Task: estimate the HSE result for a Si vacancy near the interface of SiO2 on the polar faces of 4H-SiC (1.3 Å into the 4H-SiC from interface 2, the C face, (000-1), of 4H-SiC against SiO2, at a site bonded to 4 C) (remark: one site in one model; the defect moves or rebonds away from this site).
Answer: total spin magnetic moment (q = -1) 1 μ_B, shortest C···C separation across the vacancy, charge state -1 1.56 angstrom and maximum Hirshfeld spin moment on a single atom (C), charge state -1 0.47 μ_B

Task: estimate the HSE result for a dangling bond on a Si atom back-bonded to two Si atoms and one O atom near the HfO2/SiO2/Si(001) interface (model 2) (distance from interface 1 0.6 Å, within Si, upper (001) face adjoining SiO2) (remark: one site in one model).
Answer: total spin magnetic moment (q = +1) 0.00 μ_B, d(Si–O), shortest bond of the Si atom, q = +1 1.605 angstrom and intrinsic atomic orbital charge, Si atom, q = +1 0.85 e

Q: What does HSE give for Ti_S defect in a free-standing 2H-WS2 monolayer (remark: such sites, shapes and spins missed their lab check)?
A: The total spin magnetisation (q = +1) is 1 μ_B, the shortest Ti–S interatomic distance at charge +1 is 2.54 angstrom, the net atomic charge of Ti from Bader analysis, charge state +1 is 1.23 e, the total spin magnetisation (q = 0) is 0.0 μ_B, the shortest Ti–W interatomic distance at charge 0 is 2.62 angstrom and the net atomic charge of Ti from Bader analysis, charge state 0 is 1.17 e.

Task: estimate the HSE result for V_O with H and F added, near the amorphous Al2O3/amorphous InGaZn4O7 interface (at a depth of 0.2 Å in amorphous Al2O3 from interface 1) (remark: one site in one model).
Answer: total spin magnetic moment (q = +2) 0.00 μ_B